An ordered monolayer of the amine C6H7N (R-NH2 → RNH2*, R = phenyl) on bare GaN(10-10) (2.43 molecules per nm², 2 per cell) was studied in rev-vdW-DF2 (remark: this kind of calculation missed its lab check; such changes were mostly too negative; protons moved, so the layer isn't quite the equation's product), where its vacuum level shift ΔE_vac on coating, excluding band bending equals -1.04 eV.
interstitial H near the a-ZrO₂/a-Al₂O₃ interface (amorphous Al₂O₃ layer, 1.4 Å away from interface 2, bonded to 1 oxygen when the charge is +1 and to 1 zirconium when it is -1) was studied in HSE06 (remark: one site in one model; includes a wider rearrangement of the stack; its depth differs with its charge; this method missed its lab check; includes rebonding), where its configuration-coordinate difference ΔQ between the +1 and -1 charge states equals 16.5 amu^½ Å.
R3m InGaZnO₄ with 11.1% of the In atoms replaced by Te (1.4×10²¹ cm⁻³) (crystalline, separate Ga and Zn layers, periodic dopants (q = 0, site sym. m), undoped r2SCAN cell, w/o SOC) was studied in r2SCAN (remark: not checked against measurements; another form is close in energy, and other methods may prefer it), where its mean energy of the Te p level in the conduction band relative to the VBM equals 4.96 eV, its bottom of the Te p level in the conduction band (above the valence band edge) equals 4.10 eV, its top of the Te p-like level in the CB relative to the VBM equals 5.64 eV, its filling fraction of the Te p level lying in the CB equals 0.0 % and its share on Te of the Te p level in the conduction band equals 32 %.
Within HSE06, a substitutional titanium impurity at the silicon site next to a substitutional magnesium impurity at the silicon site in β-silicon nitride (P6₃/m, #176) (charge -1, spin 1/2, about C1 symmetry, nucleus: Ti with 4 N at 1.77 to 1.91 Å, part of the defect, 4.59 Å from the atom with the most spin) (remark: transition-metal guests' couplings missed their lab check) is found to have an A_iso(⁴⁷Ti) of 0.09 MHz and a dipolar hyperfine constant T for ⁴⁷Ti (A∥ = a_iso + 2T) of -0.03 MHz.
interstitial O near the interface of SiO2 on the polar faces of 4H-SiC (0.6 Å into the amorphous SiO2 from interface 2, the C face, (000-1), of 4H-SiC against SiO2, bonded to 1 C + 2 Si at charge +2, bonded to 2 Si at charge -2) was studied in HISS (remark: one site in one model; a metastable level in HSE06; the same calculation in HSE06 missed its lab check), where its position of the 0/-1 charge transition level relative to the valence-band maximum of 4H-SiC equals 3.45 eV and its position of the -1/-2 charge transition level relative to the valence-band maximum of 4H-SiC equals 3.17 eV.
A substitutional titanium impurity at the hafnium site next to a substitutional aluminum impurity at the zirconium site in HfZrO₄ (HZO) (Pc, #7) (polar orthorhombic phase, Hf and Zr in alternate (001) planes, charge -2, spin 1/2, about C1 symmetry, nucleus: Ti with 6 O at 2.02 to 2.20 Å, part of the defect and with the most spin) was studied in HSE06, where its integrated spin magnetization in the atom's Voronoi volume equals 0.900 electrons, its site-projected net spin of s character (PAW sphere) equals 0.006 electrons, its atomic p spin population ρ_p (PAW sphere) equals 0.006 electrons and its d-projected spin magnetization within the atom's PAW sphere equals 0.869 electrons.
Within r2SCAN, GaN (wurtzite), Gd content 33.3% of cation sites ((0001) layer under equibiaxial strain of -1%, one Ga₃₂Gd₁₆N₄₈ special quasi-random cell, domain-wall-free polarity inversion through the h-BN-like layered structure) (remark: the same calculation in r2SCAN+rVV10 missed its lab check; real films switch at far lower fields) is found to have an E_c (intrinsic, max. path slope, forward) of 32.5 MV/cm and an E_c (intrinsic, max. path slope, backward) of 32.7 MV/cm.
CuGaP₂Se₆ monolayer, CuInP₂S₆ structure type (nonpolar reference, at the polar phase's lattice) was studied in HSE06 on r2SCAN+rVV10 geometries (remark: not checked against measurements), where its E − E_polar equals 93.94 meV per 10-atom cell.
Within optB88-vdW//rev-vdW-DF2, SiF(CH₃)₃(ads) → SiF(CH₃)₂(ads) + CH₃(ads) on W(110) (remark: not checked against measurements) is found to have a ΔE_r (each adsorbed species calculated separately) of -0.82 eV.
Ga on Al's site next to Mg on Al's site in α-Al2O3 (R-3c) (charge +1, spin 1, about C1 symmetry) was studied in HSE06, where its N↑ − N↓ summed over all Al atoms equals -0.04 electrons, its N↑ − N↓ summed over all Ga atoms equals 0.00 electrons, its N↑ − N↓ summed over all Mg atoms equals 0.00 electrons and its N↑ − N↓ summed over all O atoms equals 2.04 electrons.
An ordered monolayer of the phosphonic acid C6H6F9O3P (R-PO(OH)2 → RPO3H* + ½ H2, R = 1H,1H,2H,2H-perfluorohexyl) on clean TiN(100) (surface density 3.2 molecules per nm², 2 in each cell) was studied in BEEF-vdW on rev-vdW-DF2 geometries (remark: not checked against measurements), where its reaction energy per molecule relative to the uncoated surface and gas-phase molecules (negative = favorable) equals -3.16 eV and its substrate workfunction (WF) before SAM deposition equals 3.15 eV.
Within transition-state theory on ωB97M-V//r2SCAN+rVV10, the reaction O-H* + AlCl3 → O-AlCl2* + HCl (first ligand exchange) on hydroxylated monoclinic HfO2(001), with 7.6 bridging OH per nm² (1.06 nm² cell) (remark: r2SCAN+rVV10 missed its lab check on barriers) is found to have a log₁₀ of the first-order rate constant for reaction from the adsorbed state, in s⁻¹, at 100 °C of -0.6, a log₁₀ of the first-order rate constant for reaction from the adsorbed state, in s⁻¹, at 200 °C of 2.2, a log₁₀ of the first-order rate constant for reaction from the adsorbed state, in s⁻¹, at 300 °C of 4.0 and a log₁₀ of the first-order rate constant for reaction from the adsorbed state, in s⁻¹, at 400 °C of 5.3.
Within PBEsol on r2SCAN geometries, an extra Ir atom in porous organosilicate dielectric (SiCOH) with 2 CH3 : 3 Si (q = -1, midgap Fermi level, mean over the most stable site in each supercell) (remark: not checked against measurements; the glass is a bond-switching model) is found to have an insertion energy relative to bulk Ir of 4.98 eV and a solution energy referenced to the isolated Ir atom of -3.39 eV.
H at a regular Si–Si bond near the interface of SiO₂ on Si₀.₇₅Ge₀.₂₅(001) held at the Si lattice constant by strain (1.5 angstroms inside the Si₀.₇₅Ge₀.₂₅ from interface 1) was studied in HSE06 (remark: one site in one model; the passivant doesn't stay bonded at the defect; the defect moves or rebonds away from this site), where its total spin moment in charge state +1 equals 0.00 μB, its distance from the H atom to its nearest bonded neighbor, Ge, in the +1 charge state equals 1.610 Å and its IAO atomic charge of H for the defect in charge state +1 equals -0.09 e.
Within r2SCAN ΔSCF on r2SCAN+rVV10 geometries, a C atom (bonded to H, N and C) of intact adsorbed pyridine on bare diamond(100), with symmetric dimers (2×1) (coverage 0.99 per nm²) is found to have a binding energy E_b of the carbon 1s level with respect to the vacuum level of the surface without adsorbates (calibrated to one measured line) of 291.02 eV, a C 1s relative binding energy (substrate line set to zero) of 0.07 eV, an initial-state term of ΔE_B(C 1s) relative to the substrate line of -0.58 eV and a final-state component of the C 1s CLS (referenced to the substrate line) of 0.65 eV.
Within r2SCAN, N on P's site next to O on P's site in zinc-blende InP (F-43m) (charge -1, C1 but nearly Cs symmetry, local vibrational mode: the 5th highest of 5) is found to have a fraction of the mode's kinetic energy localized on the defect's N atom of 0.78 and an angle between ⟨111⟩ and the displacement of the defect N atom of 3 °.